Simulation summary

With AM05, we obtain for a Ge-for-Cu substitution in chalcopyrite BCuSe$_2$ (I-42d) (1 in 10) (remark: doubtful: it includes the strain energy of another functional's geometry) an energy of substitution of 2.97 eV.